DFT results

Calculations on Tm-doped m-Hf0.5Zr0.5O2 (P21/c), 12.5 cat% Tm, with 3.12% compensating O vacancies (fully relaxed, single Hf14Zr14Tm4O62 SQS) with HSE06 on r2SCAN+rVV10 geometries (remark: not checked against measurements; 4f levels left out) yield a highest occupied level relative to that of the polar Pca2_1 phase, aligned at the anions of -0.03 eV and a conduction-band-minimum shift from the polar Pca21 phase's value, anion-aligned of -0.23 eV. Calculations on the band of the bend of NH bonded to three Ta (the highest in wavenumber of 3 such; 3 modes per cell) on θ-TaN(0001), with a full layer of NH in the places of the next N (A_cell = 0.9 nm²) with r2SCAN+rVV10 (remark: not checked against measurements; an idealized termination) yield an infrared intensity I⊥ (per cell, field perpendicular to the surface plane) of 0.0 km/mol.